Simulation summary

[PET-OMAD-S (machine-learned potential)] SnPtTe4 (Imma): wavenumber of the lowest-lying optical phonon at the Brillouin zone centre (negative if imaginary) = 29.69 1/cm
[HSE06 hybrid DFT] TlHgInCl6 (P312): wavenumber of the lowest-lying optical phonon at the Brillouin zone centre (negative if imaginary) = 28.93 1/cm
[BEEF-vdW] cesium tetrafluoroaluminate (CsAlF4) (P4/mmm), same cell size and shape as RbAlF4: wavenumber of the lowest-lying optical phonon at the Brillouin zone centre (negative if imaginary) = 89.40 1/cm
[PET-OMat-S (machine-learned potential)] PtAl3 (R-3m): wavenumber of the lowest-lying optical phonon at the Brillouin zone centre (negative if imaginary) = 91.63 1/cm